Simulation summary

Ba2SiSe3S2 [Cm] / MACE-MPA-0 (machine-learned potential) / K_0 24 GPa